Simulation summary

Formula; Method; Shortest interfacial Al–Mo bond, adsorbate Al to surface Mo [Å]; Shortest interfacial Br–Mo bond, adsorbate Br to surface Mo [Å]; Shortest interfacial C–Mo bond, adsorbate C to surface Mo [Å]; Length of the Al–Br bond in the adsorbed state [Å]; Largest Al-C bond length inside the adsorbate [Å]
Al(CH3)2Br adsorbed on Mo(111); rev-vdW-DF2; 2.68; 2.60; 2.27; 2.62; 2.20